Calculated properties

| Compound | Symmetry | Case | Theory | Specific surface energy [J/m²] |
|---|---|---|---|---|
| Ca6Pt5Au | Immm, no. 71 | (001) slab, 22.0 Å thick film | PBEsol | 0.88 |